Q: What does r²SCAN give for Ar in an interstitial position in yttrium aluminum garnet (Al5Y3O12)?
A: The Bader charge of the Ar atom (defect charge 0) is -0.09 e.